- Ge-substituted AlAs (F-43m, 1.56% Ge occupancy on the As site, 3.4×10²⁰ cm⁻³), regularly spaced neutral dopants, constrained to the pristine r2SCAN cell, no SO coupling: LAK on r2SCAN geometries (remark: not checked against measurements; its carriers are neither clearly free nor bound; the valence band edge is ill-defined) energy of the lowest minority-spin VBM-derived level relative to the undoped VBM -0.163 eV, host VBM character of the lowest VBM-derived minority-spin level 38 %, doping-induced energy shift of the second-lowest VBM sublevel, minority spin 0.187 eV, VBM spectral weight in the second lowest of its split levels (minority spin) 61 %
- cubic BN (F-43m) with Mg on 1.56% of the B sites (1.3×10²¹ cm⁻³), periodic array of neutral dopants, at the undoped r2SCAN lattice, no spin-orbit coupling: DFT-r2SCAN (remark: not checked against measurements; its carriers are neither clearly free nor bound; the valence band edge is ill-defined) energy of the lowest minority-spin VBM-derived level relative to the undoped VBM -0.301 eV, host VBM character of the lowest VBM-derived minority-spin level 41 %, doping-induced energy shift of the second-lowest VBM sublevel, minority spin 0.282 eV, VBM spectral weight in the second lowest of its split levels (minority spin) 57 %
- SiGe (F-43m) with Mn on 3.12% of the Si sites (7.3×10²⁰ cm⁻³), ordered alloy, periodic array of neutral dopants, at the undoped r2SCAN lattice, no spin-orbit coupling: TASK on r2SCAN geometries (remark: not checked against measurements; its carriers are neither clearly free nor bound; the valence band edge is ill-defined) doping-induced valence-band-edge shift ΔE$_v$ for the lowest split component (majority spin) -0.498 eV, spectral weight carried by the lowest level split from the top of the valence band, for majority spin 39 %, doping-induced energy shift of the second-lowest VBM sublevel, majority spin 0.548 eV, majority-spin spectral weight of the second-lowest level of the split valence band edge 58 %